* TiC (Fm3̄m, cubic), one S atom captured by the C monovacancy, S adjacent to 6 Ti: DFT (r2SCAN) (remark: not checked against measurements; the lowest interstitial has a host atom off its site, which may take a high barrier to reach; in the undisturbed crystal it would dissolve less, bind to vacancies much more strongly and perhaps move faster) binding energy of interstitial S to the vacancy (positive if they attract, without zero-point energy) 4.21 eV, binding energy of interstitial S to the vacancy (positive if they attract, with zero-point energy) 4.21 eV
* Ru (P63/mmc), S trapped at a vacancy, S next to 9 Ru: PBEsol on rescaled r²SCAN geometries (remark: not checked against measurements; the small cell strains the interstitial, raising its energy) binding energy of interstitial S to the vacancy (positive if they attract, without zero-point energy) 5.31 eV, binding energy of interstitial S to the vacancy (positive if they attract, with zero-point energy from r2SCAN) 5.36 eV